DFT results

We ran LDA on MoSi4C5 (P3m1, No. 156) (remark: doubtful: the average over energy may be far from the value at the Fermi level itself, and can even change the other way) and found that its density of states within about 0.4 eV of the Fermi level is 0.210 states/eV per atom.